Calculated properties

At the PBE+D3(BJ) level, tungsten trisulfide (WS₃) in #113 shows an energy relative to the P4/nmm structure of -115.3 meV/atom.

According to SevenNet-0 (machine-learned potential), lanthanum ditelluride (LaTe₂) in #205 (remark: doubtful: it includes the strain energy of another functional's geometry) has an energy relative to the P4/nmm structure of 198.3 meV/atom.

According to rev-vdW-DF2, FeSe in P63mc (remark: doubtful) has an energy relative to the P4/nmm structure of 343.8 meV/atom.

According to WC, tungsten trioxide (WO₃) in #113 has an energy relative to the P4/nmm structure of -2.89 meV/atom.

At the PET-MAD-S 1.6 (machine-learned potential) level, ZrAg in #166 shows an energy relative to the P4/nmm structure of 284.7 meV/atom.

At the WC level, rhombohedral yttrium oxyfluoride in #166 (started as C2/m) (remark: doubtful: it includes the strain energy of another functional's geometry) shows an energy relative to the P4/nmm structure of -13.33 meV/atom.

At the DFT-LDA level, CuO in P63mc (remark: doubtful: it includes the strain energy of another functional's geometry) shows an energy relative to the P4/nmm structure of -30.99 meV/atom.

According to rev-vdW-DF2, hexagonal nickel selenide (remark: doubtful) has an energy relative to the P4/nmm structure of -44.94 meV/atom.

At the TPSS level, Cd₂SeTe in #129 (started as Pmn21) (remark: doubtful: it includes the strain energy of another functional's geometry) shows an energy relative to the P4/nmm structure of -0.33 meV/atom.

At the EAM (force field) level, tetrataenite (NiFe) shows an energy relative to the P4/nmm structure of -77.10 meV/atom.

According to DFT (PBEsol), cubic lanthanum oxyfluoride in #216 has an energy relative to the P4/nmm structure of 52.42 meV/atom.

According to optB86b-vdW, tin monoxide (SnO) in #31 has an energy relative to the P4/nmm structure of 90.14 meV/atom.